First-principles data

r²SCAN+D3(BJ) run on C12H24MnN6O2S4 in P2_1/c, no. 14 (remark: without LO-TO splitting) finished: top zone-centre optical mode = 3523 cm^-1
HSE06 run on carbon dioxide (CO2) in P4_2/mnm, no. 136, at p = 4 GPa finished: calculated energy band gap = 8.41 eV
PBEsol run on Sc2NbB6 in P6/mmm finished: N(E) within ~0.2 eV of E_F = 0.181 states/eV per atom
WC run on Ta5Cr2 in R-3m, no. 166 finished: N(E) within ~0.2 eV of E_F = 1.067 states/eV per atom
PBEsol run on InGaAlSb3 in Cm, no. 8 finished: average volume per atom = 26.5 A^3/atom
PBEsol run on IrCoAl2 in P4/mmm, no. 123, +1% equibiaxial strain in (001) finished: N(E) within ~0.2 eV of E_F = 0.324 states/eV per atom, mean Fermi speed = 3.867 10⁵ m/s, spin polarization near the Fermi level = 12.92 %, maximum local spin moment = 0.271 μ_B, energy difference ΔE with respect to the unstrained lattice = 2.878 meV/atom, mean in-plane stress σ_∥ (positive = tensile) = 3.829 GPa
LDA (VWN) run on Fe9Al2Ga in P-3m1 finished: net magnetization = 1.71 μB/atom
PBEsol run on Cu2CdSiO4 in Ama2 finished: ΔH_f = -1.23 eV per atom
r²SCAN+D3(BJ) run on SnSe2 in Pa-3 finished: ρ = 6.208 g cm⁻³, avg. NN distance r_NN = 2.728 Å, cell length a = 6.665 Å, minimum pair distance r_min around Sn sites = 2.728 Å [experimental value: SnSe2 (trigonal, P-3m1): density = 6.01 g/cm³]
PBEsol run on Nb2Mo2Cr6CoNi in P2/m, no. 10 finished: average volume per atom = 12.8 A^3/atom
PBEsol run on Pb2Hg3SeTe4 in I4mm, no. 107 finished: N(E) within ~0.2 eV of E_F = 0.374 states/eV per atom
HSE06 run on Nb2Co3Mo in R-3m (remark: without LO-TO splitting) finished: top zone-centre optical mode = 345 cm^-1